Relaxed structures from a DFT study of As on Ga's site at the perfect screw dislocation in GaAs (F-43m)

They can include metastable forms and reference structures, such as a clean host or a free molecule. Learned potentials proposed many of the starting structures, and made any amorphous part.

The defect in the dipole's cell (As289Ga287, charge -1, net moment 1 μB), relaxed in r2SCAN:
576
Lattice="21.2493 -19.6576 2.0034 20.655 19.6576 -2.0062 0 0 16.0337" pbc="T T T"
Ga 30.108 10.238 -0.98
As 27.778 9.47 -0.762
Ga 13.839 6.897 -0.671
As 13.839 9.351 -0.741
As 25.475 6.172 -0.554
Ga 16.155 10.182 -0.594
Ga 23.127 10.256 -0.568
As 16.15 12.636 -0.559
Ga 25.431 13.551 -0.596
As 18.513 6.123 -0.497
Ga 20.826 6.961 -0.48
As 20.812 9.418 -0.527
As 23.115 12.713 -0.509
Ga 18.459 13.476 -0.474
Ga 18.545 3.67 -0.347
As 18.434 15.929 -0.326
Ga 20.733 16.782 -0.298
Ga 16.428 0.382 -0.035
Ga 23.272 0.431 -0.004
Ga 40.73 0.399 0.021
Ga 29.904 0.608 -0.014
As 20.655 19.231 -0.029
Ga 5.788 0.481 0.112
As 25.693 -3.657 0.402
Ga 14.121 -2.952 0.385
As 5.689 2.921 0.385
Ga 36.025 3.636 0.387
Ga 28.019 -2.839 0.503
As 33.734 2.788 0.557
Ga 8.004 3.698 0.621
As 11.851 -3.88 0.693
As 8.01 6.164 0.736
As 30.393 -6.945 0.847
Ga 11.811 -6.295 0.77
Ga 31.304 6.961 0.892
As 10.332 9.408 0.987
As 31.295 9.418 0.971
As 9.459 -6.966 1.114
Ga 10.329 6.947 1.066
Ga 32.705 -6.149 1.181
As 32.691 -3.676 1.241
Ga 28.964 3.821 1.237
As 28.961 6.246 1.194
Ga 12.66 10.195 1.213
As 12.728 2.786 1.336
Ga 26.619 10.269 1.291
As 15.018 6.094 1.379
As 17.324 9.38 1.428
As 24.298 9.448 1.42
As 26.617 12.733 1.361
Ga 14.97 13.464 1.426
Ga 7.04 -2.77 1.526
Ga 15.032 3.636 1.528
As 21.994 6.151 1.532
Ga 17.334 6.924 1.481
Ga 24.308 6.991 1.453
Ga 19.637 10.217 1.476
As 19.623 12.671 1.525
Ga 21.933 13.511 1.52
As 4.74 -3.645 1.582
Ga 35.017 -2.91 1.57
As 26.7 2.877 1.605
As 10.711 -0.568 1.663
As 19.715 2.849 1.693
Ga 22.021 3.694 1.683
As 21.897 15.964 1.677
As 34.877 -0.477 1.919
Ga 12.945 0.371 1.923
As 17.502 -0.452 2.034
As 24.44 -0.381 2.044
Ga 2.278 0.434 2.004
Ga 19.798 0.401 1.988
Ga 37.198 0.369 1.995
As 6.959 -0.334 2.095
Ga 26.774 0.411 2.115
As 31.165 0.92 2.107
As 20.01 -16.808 2.288
Ga 22.311 -15.956 2.306
As 22.206 -3.685 2.3
Ga 17.57 -2.903 2.281
As 22.285 -13.502 2.443
As 19.926 -6.981 2.445
As 15.268 -3.749 2.406
Ga 24.513 -2.828 2.357
As 37.164 2.815 2.368
Ga 4.534 3.731 2.407
Ga 17.641 -12.73 2.485
Ga 24.594 -12.664 2.518
As 17.628 -10.273 2.54
As 24.589 -10.208 2.549
Ga 19.94 -9.437 2.492
Ga 15.279 -6.203 2.539
Ga 22.237 -6.137 2.453
As 15.332 -13.561 2.579
As 26.896 -6.913 2.612
As 29.207 -3.631 2.634
Ga 10.61 -2.915 2.614
Ga 26.901 -9.363 2.682
As 9.177 3.014 2.723
Ga 32.565 3.69 2.699
Ga 12.97 -9.473 2.754
As 12.969 -7.024 2.771
Ga 29.218 -6.088 2.789
As 32.514 6.146 2.822
Ga 30.113 10.237 3.033
Ga 9.076 0.609 3.069
As 30.24 2.959 3.112
As 11.523 6.113 3.139
As 33.905 -7.009 3.198
Ga 8.288 -6.104 3.185
Ga 31.509 -2.847 3.229
Ga 11.525 3.645 3.234
Ga 13.84 6.926 3.338
Ga 27.795 6.973 3.262
As 13.829 9.387 3.265
As 27.791 9.438 3.262
As 8.313 -3.633 3.36
As 25.472 6.175 3.448
Ga 16.15 10.197 3.411
Ga 23.122 10.247 3.44
As 16.137 12.653 3.444
Ga 25.426 13.542 3.404
As 18.505 6.111 3.509
Ga 20.819 6.953 3.524
As 20.808 9.41 3.479
As 23.112 12.703 3.496
Ga 18.449 13.487 3.534
As 36.2 -3.741 3.566
Ga 3.542 -2.838 3.645
As 16.219 2.811 3.592
Ga 25.506 3.718 3.578
Ga 38.503 -2.901 3.691
As 23.194 2.878 3.701
Ga 18.532 3.655 3.659
As 18.418 15.942 3.679
Ga 20.72 16.789 3.713
As 38.431 -0.451 3.947
As 3.387 -0.398 3.988
As 20.964 -0.426 4.011
Ga 16.264 0.371 3.977
Ga 23.25 0.423 3.991
Ga 40.728 0.398 4.002
As 20.633 19.238 3.988
As 13.935 -0.483 4.075
As 31.437 -0.516 4.065
As 28.13 -0.268 4.098
Ga 33.75 0.294 4.06
Ga 5.653 0.438 4.074
As 23.482 -16.774 4.286
Ga 18.818 -16.004 4.323
As 18.736 -3.725 4.3
Ga 21.037 -2.875 4.273
Ga 18.762 -6.177 4.444
As 25.694 -3.648 4.411
Ga 14.075 -2.928 4.392
As 5.711 2.907 4.394
Ga 35.964 3.609 4.445
As 18.801 -13.546 4.47
As 25.763 -13.474 4.529
Ga 21.112 -12.701 4.457
As 21.103 -10.245 4.499
Ga 23.416 -9.402 4.538
As 16.454 -7.014 4.529
As 23.406 -6.947 4.482
Ga 27.972 -2.686 4.488
Ga 14.176 -12.737 4.633
Ga 16.466 -9.465 4.563
Ga 25.719 -6.097 4.575
As 33.663 2.75 4.625
Ga 28.076 -12.648 4.701
As 14.158 -10.292 4.707
As 28.077 -10.197 4.709
As 11.741 -3.665 4.68
Ga 7.999 3.836 4.681
Ga 11.756 -6.151 4.772
As 7.989 6.258 4.758
Ga 30.401 -9.403 4.938
As 30.402 -6.949 4.853
Ga 31.286 6.907 4.893
As 10.336 9.422 4.994
As 31.282 9.376 4.977
As 9.449 -6.954 5.132
Ga 10.334 6.965 5.071
Ga 32.74 -6.212 5.179
As 32.749 -3.785 5.224
As 28.987 6.03 5.178
Ga 12.659 10.211 5.241
Ga 28.943 3.506 5.342
Ga 26.609 10.27 5.286
As 12.722 2.735 5.373
As 15.012 6.076 5.381
As 17.321 9.377 5.428
As 24.294 9.438 5.427
As 26.601 12.726 5.368
Ga 14.972 13.459 5.447
Ga 7.059 -2.813 5.499
Ga 15.029 3.611 5.542
As 21.988 6.149 5.537
Ga 17.329 6.918 5.487
Ga 24.302 6.979 5.46
Ga 19.636 10.216 5.481
As 19.626 12.673 5.525
Ga 21.939 13.516 5.523
As 4.746 -3.662 5.581
Ga 35.036 -2.932 5.585
As 26.603 2.84 5.6
Ga 9.04 0.555 5.675
As 19.713 2.847 5.696
Ga 22.02 3.693 5.679
As 21.909 15.972 5.675
Ga 26.686 0.371 5.891
As 17.497 -0.463 5.98
As 35.053 -0.495 5.96
As 6.832 -0.392 6.024
As 24.378 -0.41 6.041
Ga 2.273 0.436 6.046
Ga 19.783 0.396 5.96
Ga 37.311 0.363 6.008
Ga 12.849 0.329 6.137
As 20.004 -16.811 6.291
Ga 22.306 -15.963 6.307
As 22.192 -3.698 6.317
Ga 17.557 -2.911 6.276
As 22.287 -13.507 6.45
As 15.257 -3.764 6.388
Ga 24.496 -2.849 6.354
As 37.185 2.805 6.38
Ga 4.531 3.729 6.387
Ga 17.625 -12.744 6.501
Ga 24.597 -12.663 6.527
Ga 19.931 -9.446 6.505
As 19.918 -6.991 6.46
Ga 15.271 -6.218 6.535
Ga 22.229 -6.149 6.464
As 15.313 -13.582 6.605
As 17.619 -10.285 6.555
As 24.589 -10.209 6.557
As 26.901 -6.925 6.615
As 29.223 -3.636 6.599
Ga 12.955 -9.493 6.73
Ga 26.907 -9.38 6.685
As 12.953 -7.036 6.719
As 9.172 2.87 6.654
Ga 29.219 -6.086 6.788
Ga 10.607 -3.017 6.826
Ga 32.431 3.606 6.764
As 32.458 6.081 6.843
Ga 30.104 10.217 7.032
As 10.695 -0.591 7.086
As 31.639 -0.538 7.083
As 11.508 6.105 7.14
As 33.899 -6.991 7.244
Ga 8.266 -6.114 7.204
Ga 31.554 -2.945 7.169
Ga 11.481 3.643 7.207
Ga 27.794 6.95 7.201
As 27.784 9.415 7.232
As 30.132 2.798 7.348
Ga 13.839 6.899 7.339
As 13.838 9.354 7.262
As 8.269 -3.656 7.399
As 25.472 6.156 7.448
Ga 16.154 10.182 7.419
Ga 23.125 10.254 7.444
Ga 25.429 13.551 7.414
As 18.512 6.122 7.516
Ga 20.824 6.96 7.532
As 20.81 9.417 7.486
As 16.15 12.636 7.451
As 23.114 12.712 7.505
Ga 18.459 13.476 7.54
As 36.202 -3.75 7.592
Ga 3.558 -2.829 7.644
As 16.242 2.816 7.607
Ga 25.485 3.698 7.611
Ga 38.501 -2.906 7.712
As 23.171 2.875 7.711
Ga 18.543 3.669 7.665
As 18.436 15.93 7.683
Ga 20.735 16.782 7.715
As 38.436 -0.458 7.998
As 3.485 -0.385 7.999
As 20.911 -0.427 8.018
As 27.762 -0.404 8.031
Ga 33.757 0.299 7.96
Ga 16.426 0.379 7.979
Ga 23.203 0.425 7.986
Ga 40.719 0.398 8.03
As 20.658 19.231 7.976
As 14.185 -0.506 8.061
Ga 5.788 0.481 8.127
As 23.475 -16.77 8.296
Ga 18.827 -15.998 8.331
As 18.712 -3.726 8.307
Ga 21.015 -2.877 8.279
As 25.692 -3.666 8.418
Ga 14.118 -2.957 8.402
As 5.691 2.921 8.399
Ga 35.975 3.607 8.441
As 18.807 -13.544 8.478
As 25.765 -13.473 8.539
Ga 21.115 -12.702 8.462
As 21.105 -10.247 8.507
Ga 23.418 -9.406 8.546
As 16.433 -7.02 8.539
As 23.405 -6.954 8.491
Ga 18.744 -6.182 8.452
Ga 28.01 -2.814 8.505
Ga 29.981 0.497 8.452
Ga 14.125 -12.76 8.646
Ga 16.441 -9.478 8.572
Ga 25.72 -6.113 8.579
As 33.675 2.737 8.622
Ga 8.005 3.696 8.637
Ga 28.072 -12.629 8.745
As 14.12 -10.294 8.717
As 28.077 -10.181 8.734
As 11.849 -3.887 8.71
Ga 11.806 -6.304 8.787
As 8.011 6.162 8.752
As 30.405 -6.941 8.859
Ga 31.288 6.944 8.907
Ga 30.409 -9.401 8.951
As 10.336 9.401 9.002
As 31.289 9.405 8.989
As 9.455 -6.982 9.129
Ga 10.33 6.942 9.082
Ga 32.717 -6.146 9.216
As 28.943 6.238 9.213
Ga 12.668 10.172 9.228
As 32.708 -3.674 9.293
Ga 28.949 3.814 9.285
Ga 26.621 10.258 9.28
As 12.729 2.785 9.352
As 15.018 6.093 9.392
As 17.324 9.378 9.442
As 24.298 9.443 9.43
As 26.617 12.725 9.363
Ga 14.983 13.446 9.447
Ga 7.039 -2.771 9.54
Ga 15.033 3.635 9.543
As 21.994 6.15 9.545
Ga 17.335 6.922 9.497
Ga 24.31 6.986 9.46
Ga 19.638 10.215 9.492
As 19.624 12.67 9.539
Ga 21.934 13.51 9.534
As 4.739 -3.645 9.595
Ga 35.032 -2.93 9.603
As 26.662 2.89 9.612
As 10.713 -0.57 9.68
As 19.708 2.847 9.71
Ga 22.012 3.694 9.695
As 21.898 15.963 9.692
Ga 12.947 0.369 9.94
As 34.94 -0.485 9.957
As 24.328 -0.403 10.039
Ga 2.281 0.435 10.015
Ga 19.782 0.4 10.009
Ga 26.602 0.419 9.973
Ga 37.244 0.373 10.026
As 17.491 -0.455 10.054
As 6.958 -0.335 10.11
As 20.008 -16.809 10.3
Ga 22.309 -15.956 10.32
As 22.19 -3.696 10.316
Ga 17.564 -2.907 10.3
As 15.263 -3.754 10.424
Ga 24.494 -2.845 10.356
As 37.18 2.816 10.39
Ga 4.537 3.73 10.42
As 22.285 -13.501 10.459
Ga 17.624 -12.746 10.504
Ga 24.596 -12.662 10.534
Ga 19.93 -9.447 10.509
As 19.917 -6.991 10.462
Ga 22.228 -6.148 10.468
As 15.311 -13.585 10.602
As 17.617 -10.287 10.558
As 24.593 -10.205 10.566
As 26.91 -6.905 10.628
Ga 15.274 -6.209 10.556
As 29.263 -3.624 10.641
Ga 10.609 -2.917 10.629
Ga 26.907 -9.358 10.699
As 9.177 3.011 10.739
Ga 32.487 3.644 10.738
Ga 12.962 -9.482 10.77
As 12.964 -7.031 10.788
Ga 29.242 -6.091 10.806
As 32.479 6.109 10.845
Ga 29.984 0.626 10.994
Ga 30.112 10.247 11.043
Ga 9.075 0.607 11.085
As 33.923 -7.039 11.214
Ga 8.287 -6.107 11.196
As 11.524 6.108 11.156
Ga 31.575 -2.918 11.345
As 30.132 3.037 11.258
Ga 11.525 3.642 11.251
Ga 27.774 7.02 11.262
As 13.834 9.373 11.284
As 27.781 9.471 11.268
As 8.312 -3.635 11.374
Ga 13.844 6.915 11.356
Ga 16.154 10.187 11.431
Ga 25.428 13.538 11.413
As 18.507 6.112 11.527
As 25.468 6.182 11.464
Ga 20.822 6.953 11.541
As 20.81 9.409 11.495
Ga 23.126 10.245 11.454
As 16.146 12.642 11.466
As 23.114 12.702 11.511
As 36.227 -3.759 11.586
As 16.22 2.813 11.612
Ga 25.487 3.725 11.593
Ga 18.456 13.481 11.553
Ga 38.525 -2.909 11.71
Ga 3.543 -2.838 11.66
As 23.182 2.884 11.72
Ga 18.534 3.656 11.68
As 18.428 15.935 11.701
Ga 20.728 16.787 11.732
As 38.473 -0.457 11.967
As 3.386 -0.398 12.002
As 20.951 -0.426 12.036
As 27.893 -0.332 11.976
Ga 16.265 0.374 12
Ga 23.227 0.435 12.017
Ga 40.759 0.399 12.018
As 20.644 19.236 12.011
As 13.936 -0.481 12.094
Ga 5.652 0.438 12.089
Ga 33.929 0.365 12.074
As 23.486 -16.774 12.297
Ga 18.832 -15.998 12.337
As 18.732 -3.727 12.318
Ga 21.033 -2.876 12.292
As 31.687 -0.567 12.289
As 25.69 -3.64 12.421
Ga 14.076 -2.926 12.41
As 5.711 2.906 12.41
As 18.805 -13.542 12.486
As 25.764 -13.475 12.544
Ga 21.116 -12.698 12.472
As 21.105 -10.241 12.515
As 16.449 -7.021 12.546
As 23.409 -6.942 12.497
Ga 18.758 -6.181 12.46
Ga 27.997 -2.772 12.487
Ga 36.001 3.635 12.457
Ga 16.456 -9.476 12.579
Ga 23.42 -9.399 12.553
Ga 25.725 -6.098 12.587
As 33.698 2.787 12.633
Ga 14.148 -12.761 12.651
Ga 28.076 -12.653 12.717
As 14.145 -10.308 12.725
As 28.077 -10.202 12.725
As 11.742 -3.662 12.696
Ga 7.998 3.833 12.697
Ga 11.757 -6.147 12.787
As 7.988 6.254 12.775
As 30.411 -6.968 12.872
Ga 31.286 6.95 12.909
Ga 30.403 -9.421 12.955
As 10.337 9.414 13.014
As 31.289 9.409 12.992
As 9.449 -6.947 13.146
Ga 10.334 6.957 13.089
Ga 32.764 -6.295 13.207
As 28.953 6.204 13.229
As 32.808 -3.88 13.271
Ga 28.934 3.755 13.307
Ga 12.666 10.182 13.266
Ga 26.604 10.285 13.305
As 12.722 2.736 13.391
As 15.014 6.076 13.402
As 17.324 9.375 13.45
As 24.294 9.442 13.446
As 26.6 12.737 13.385
Ga 7.058 -2.813 13.514
Ga 17.331 6.916 13.506
Ga 24.305 6.983 13.482
Ga 19.64 10.214 13.5
As 19.63 12.671 13.546
Ga 14.979 13.447 13.467
Ga 21.943 13.514 13.541
As 4.746 -3.664 13.594
Ga 35.077 -2.953 13.603
As 26.642 2.922 13.618
Ga 15.03 3.611 13.563
As 21.991 6.151 13.558
Ga 9.038 0.555 13.692
As 19.717 2.849 13.719
Ga 22.024 3.696 13.708
As 21.911 15.97 13.696
Ga 26.714 0.477 13.944
As 17.506 -0.457 14.005
As 35.138 -0.504 13.969
As 6.83 -0.392 14.04
As 24.419 -0.383 14.04
Ga 19.794 0.4 13.995
Ga 37.383 0.37 14.03
Ga 2.281 0.435 14.065
Ga 12.849 0.331 14.156
As 20.022 -16.809 14.301
Ga 22.319 -15.96 14.321
As 22.206 -3.682 14.331
Ga 17.561 -2.906 14.295
As 15.261 -3.757 14.405
Ga 24.513 -2.829 14.375
As 37.226 2.812 14.379
Ga 4.532 3.728 14.405
As 22.292 -13.505 14.465
Ga 17.635 -12.732 14.516
Ga 24.601 -12.662 14.543
Ga 19.938 -9.436 14.521
As 19.926 -6.981 14.475
Ga 22.237 -6.137 14.479
As 15.323 -13.564 14.62
As 17.625 -10.275 14.571
As 24.59 -10.208 14.573
As 26.898 -6.928 14.631
Ga 15.276 -6.211 14.551
As 29.216 -3.656 14.616
Ga 12.962 -9.476 14.744
Ga 26.908 -9.384 14.701
As 12.959 -7.022 14.734
As 9.17 2.869 14.672
Ga 29.22 -6.112 14.803
Ga 10.608 -3.014 14.843
As 31.666 -0.589 14.829
Ga 32.474 3.655 14.752
As 32.469 6.119 14.85
Ga 31.558 -3.016 15.147
As 10.694 -0.589 15.103
Ga 8.267 -6.108 15.219
As 30.127 2.942 15.25
Ga 11.479 3.643 15.226
As 11.508 6.105 15.16
As 33.913 -7.027 15.275
Ga 27.775 7.025 15.259
As 8.27 -3.651 15.415
As 36.213 -3.761 15.619
As 16.244 2.818 15.627
Ga 25.504 3.712 15.648
Ga 38.51 -2.909 15.732
Ga 3.561 -2.832 15.663
As 23.192 2.881 15.735
Ga 33.799 0.358 15.898
As 38.452 -0.462 16.032
As 3.486 -0.387 16.021
As 20.96 -0.415 16.042
As 14.186 -0.502 16.079
As 27.744 -0.411 16.057
As 23.477 -16.771 16.314
Ga 18.859 -15.989 16.34
As 18.725 -3.716 16.323
Ga 21.03 -2.866 16.3
As 18.818 -13.535 16.492
Ga 21.124 -12.695 16.477
As 21.11 -10.24 16.522
As 23.408 -6.948 16.506
Ga 18.754 -6.171 16.469
As 25.765 -13.474 16.557
Ga 16.451 -9.466 16.589
Ga 23.422 -9.401 16.563
As 16.441 -7.009 16.555
Ga 25.721 -6.109 16.596
Ga 14.141 -12.738 16.661
As 14.129 -10.275 16.731
Ga 28.072 -12.631 16.761
As 28.074 -10.183 16.751
Ga 30.406 -9.405 16.967
